Computed values

When cleavage of chlorine from surface-bound AlBrCl, with AlBr and Cl both staying adsorbed, on Al₃Ti(110) terminated by aluminum is calculated with harmonic transition-state theory on RPBE//rev-vdW-DF2, the log10(kf/s⁻¹) at 200 °C is 8.9, the log10(kf/s⁻¹) at 300 °C is 9.6, the log10(kf/s⁻¹) at 400 °C is 10.0 and the log10 of the reverse rate constant in s⁻¹ at 300 °C, per site at unit coverages is 11.9.
We ran r2SCAN meta-GGA on Sm-type lithium (remark: not checked against measurements) and found that its G/A (ballistic) across (0001) is 0.784 ×10¹⁵ S/m², its G/A (ballistic) across (10-10) is 0.761 ×10¹⁵ S/m², its G/A (ballistic) across (11-20) is 0.783 ×10¹⁵ S/m², its G/A (ballistic) across (10-11) is 0.760 ×10¹⁵ S/m² and its direction-averaged specific Sharvin conductance is 0.765 ×10¹⁵ S/m².
We ran r2SCAN meta-GGA on a Ga atom (bonded to 4 O; 2.53 Å from the defect) at an O vacancy holding two H (charge +2; as one H on metal and a hydroxyl; the missing O was bonded to 3 In and 1 Ga; nearest metals In at 2.2 Å, In at 2.2 Å, In at 2.3 Å, Ga at 2.4 Å and In at 3.1 Å) in a-InGaZnO (In:Ga:Zn = 4:1:1) (remark: not checked against measurements; a learned potential made the glass; without the cell's charged background, about 0.2 eV higher per unit of positive charge; with the core hole its sign may differ) and found that its initial-state Ga 1s core-level shift (CLS) from the mean Ga binding energy in the defect-free film is 0.13 eV and its initial-state chemical shift of the Ga 1s XPS binding energy from the same atom's defect-free value is 0.24 eV.
We ran DD-RSH-CAM on a Rh_Ta center in B-tantalum pentoxide and found that its minimum stable charge state is -3 e.